- C substituting for one Ti atom 0.6 Å beneath the Si/Ti-terminated (131) surface of C54 TiSi2, axis convention a < b < c, C relaxes away from the substitutional site: RPBE on rescaled rev-vdW-DF2 geometries (remark: the same calculation in rev-vdW-DF2 missed its lab check on pure metals; metastable, as a structure with a displaced host atom lies lower) ΔE for host + CH4(g) → host with C in place of one Ti + 2 H2(g) + Ti(s) 5.09 eV, E_seg (vs. equivalent site 4.6 Å deep, negative when this site is preferred) -1.38 eV
- Pt in place of one Si atom 4.4 Å below the Si-terminated tetragonal MoSi2(112) surface: rev-vdW-DF2 (remark: this method missed its lab check on pure metals) E_sub (Pt replacing Si, solid Pt and Si as references) 2.12 eV
- Br in place of one Mo atom 4.6 Å below the Mo(100) surface: RPBE on rescaled rev-vdW-DF2 geometries (remark: the same calculation in rev-vdW-DF2 missed its lab check on pure metals) energy to replace one molybdenum atom with bromine, referred to gaseous HBr less half a molecule of H2 and to solid molybdenum 4.61 eV
- substitutional Cl at the Ru site 1.3 Å below the Al-terminated RuAl(100) surface: rev-vdW-DF2 (remark: this method missed its lab check on pure metals; metastable, as the impurity lies over 1 eV lower away from the site) energy to replace one ruthenium atom with chlorine, referred to gaseous HCl less half a molecule of H2 and to solid ruthenium 3.61 eV, E_seg (vs. equivalent site 4.3 Å deep, negative when this site is preferred) 0.41 eV
- Al in place of one Si atom 1.6 Å below the Ni/Si-terminated NiSi(010) surface, axes b < a < c: r2SCAN+rVV10 on rescaled rev-vdW-DF2 geometries (remark: the same calculation in rev-vdW-DF2 missed its lab check on pure metals) E_sub (Al replacing Si, solid Al and Si as references) 0.08 eV, E_seg (vs. equivalent site 5.0 Å deep, negative when this site is preferred) 0.08 eV
- Rh(110) with one Rh atom 5.2 Å below the surface replaced by S: BEEF-vdW on rescaled rev-vdW-DF2 geometries (remark: the same calculation in rev-vdW-DF2 missed its lab check on pure metals) S-for-Rh substitutional energy with μ(S) = E(H2S, gas) − E(H2, gas) and μ(Rh) = E(solid Rh) per atom 0.93 eV
- Br in place of one Sc atom 4.9 Å below the Al/Sc-terminated Al3Sc(111) surface, Br relaxes off the site: RPBE on rescaled rev-vdW-DF2 geometries (remark: the same calculation in rev-vdW-DF2 missed its lab check on pure metals) energy to replace one scandium atom with bromine, referred to gaseous HBr less half a molecule of H2 and to solid scandium 4.89 eV
- substitutional Mo at a top-layer Si site of Co/Si-terminated CoSi2(110), off-site relaxation of Mo: RPBE on rescaled rev-vdW-DF2 geometries (remark: the same calculation in rev-vdW-DF2 missed its lab check on pure metals) E_sub (Mo replacing Si, solid Mo and Si as references) 1.11 eV, E_seg (vs. equivalent site 3.8 Å deep, negative when this site is preferred) 0.41 eV